DFT results

According to LAK, an isolated sheet of chromium(III) oxide chloride (uniaxial strain εyy = +1%, y in-plane and ⊥ shortest lattice vector) has a largest local magnetic moment (spin contribution) of 2.912 Bohr magnetons. At the r2SCAN level, Pb₅SnS₅Se (Pm, No. 6) shows a ΔHf of -0.63 eV/atom. At the r2SCAN level, Li₄Sc₃InTe₈ (C2/m, No. 12) (remark: doubtful: the gap is so narrow that the bands may be inverted) shows a directionally averaged hole effective mass (harmonic mean) of 0.332 mₑ. According to HSE06, Pt₉AuSn₂ (P4/mmm, No. 123) has a calculated VBM–CBM gap of 0.00 eV. According to GFN1-xTB (tight binding), platinous sulfide (P4₂/m, No. 84) (sheared by +0.75% between the [100] and [001] axes) has an electron effective mass m* of 0.48 mₑ. According to PET-OMat-S (machine-learned potential), AgCoNi2 (Imm2) has an atomic volume of 12.6 Å^3/atom. According to PBEsol, Zr2PdAuGa2 (P3m1) (P3m1 order with 25% unlike pairs) has an atomic volume of 17.2 Å^3/atom. According to N12-SX, W₂CrTe₄Se₂ (P3m1, No. 156) has a largest local magnetic moment (spin contribution) of 2.612 Bohr magnetons.